First-principles data

| crystal | symmetry | case | functional | remark | total magnetic moment per atom [μ_B/atom] |
|---|---|---|---|---|---|
| cubic MnAu$_2$Ga | #225 | - | DFT (LDA) | - | 0.94 |
| tetragonal PuMn$_2$Si$_2$ | #139 | (1 0 0)-oriented surface, 3.8 Å thick film | DFT (r2SCAN) | doubtful | 0.16 |
| (0 1 0) double perovskite La2ZnIrO6 surface | - | 8.6-Å-thick slab | DFT (PBEsol) | doubtful: two programs disagree under PBEsol | 0.10 |
| monoclinic V$_2$GeO$_6$ | #12 | (1 0 0)-oriented surface, 13.8 Å thick film | hybrid DFT (HSE06) | - | 0.22 |
| rhombohedral Co$_2$Al$_3$ | #166 | - | DFT (LDA) | - | 0.25 |
| tetragonal Fe$_4$Co$_4$Ni$_5$ | #87 | (1 0 0)-oriented surface, 8.9 Å thick film | DFT (r2SCAN) | - | 1.80 |
| CoPt3Ni3 | R3m | (11-20) surface, 5.3 Å film | GAM | - | 0.77 |
| hexagonal FeNiGe | #194 | (10$\bar{1}$0)-oriented surface, 10.4 Å thick film | DFT (PBEsol) | not the ground state | 0.79 |
| FeMn3Co2Pt4 | Amm2 | - | BEEF-vdW | not the ground state | 1.74 |
| monoclinic MnBeTe$_2$ | #8 | - | LC-ωPBE | not the ground state | 1.25 |
| TaNb4Fe | C2/m | - | HSE12s | - | 0.19 |
| MoVPt2Se8 | P2 | - | PBEsol+SOC | - | 0.07 |
| tetragonal MnFe$_7$ | #139 | - | HISS | - | 2.91 |
| trigonal Co$_4$PdNi | #156 | (11$\bar{2}$0)-oriented surface, 7.6 Å thick film | hybrid DFT (HSE06) | doubtful: the run may have ended in a false, metastable or unconverged electronic or spin state | 1.52 |
| monoclinic Co$_2$PtNi$_8$ | #12 | (1 0 0)-oriented surface, 18.4 Å thick film | hybrid DFT (HSE06) | - | 1.02 |
| YMoO3 | Pnma | (100) surface, 8.8 Å film | DFT (PBEsol) | not the ground state; doubtful: the cells may be in different spin or electronic states, so their differences needn't come from the stated change | 0.03 |
| tetragonal Fr$_2$MoOCl$_5$ | #107 | (1 0 0)-oriented surface, 10.9 Å thick film | BEEF-vdW | - | 0.11 |
| tetragonal MnFe$_5$Ni$_4$ | #99 | (1 1 0)-oriented surface, 6.9 Å thick film | hybrid DFT (HSE06) | - | 2.25 |
| LiCrGe2O6 | C2/c | (010) surface, 8.5 Å film | DFT (PBEsol) | - | 0.30 |
| Ti$_2$CO | - | thin film exposing the (110) face, ≈8 Å thick, Ti → V substitution at the outermost Ti sites | DFT (r2SCAN) | - | 0.36 |
| tetragonal FeCoNi$_3$ | #107 | (1 1 0)-oriented surface, 6.9 Å thick film | DFT (r2SCAN) | - | 1.42 |
| MnAlSi | Pnma | (010) surface, 7.6 Å film | DFT (r2SCAN) | doubtful | 0.36 |
| tetragonal ordered Ba$_{0.5}$Sr$_{0.5}$RuO$_3$ | #121 | (1 0 0)-oriented surface, 5.6 Å thick film | DFT (PBEsol) | - | 0.00 |
| tetragonal NpOI | #129 | 2D sheet, layer count 2 | rVV10+SOC | - | 1.24 |
| tetragonal Ti$_4$FeZn | #123 | (1 1 0)-oriented surface, 6.2 Å thick film | DFT (PBEsol) | - | 0.23 |
| FeCo3Pd3 | Imm2 | - | DFT (LDA) | - | 1.28 |
| tetragonal CoPt$_4$ | #87 | (1 1 0)-oriented surface, 12.9 Å thick film | DFT (r2SCAN) | - | 0.73 |
| CdCo2F6 | P-31m | (10-10) surface, 13.4 Å film | hybrid DFT (HSE06) | - | 0.67 |
| Fe3As | P63/mmc | - | hybrid DFT (HSE06) | - | 2.08 |
| half-Heusler ErAuSn | - | - | DFT (r2SCAN) | - | 0.97 |
| tetragonal BaCrS$_2$ | #129 | (1 0 0)-oriented surface, 11.4 Å thick film | hybrid DFT (HSE06) | - | 1.00 |
| NdTeCl | - | (001) film, about 8 Å thick, with S for the outermost Te | hybrid DFT (HSE06) | - | 1.00 |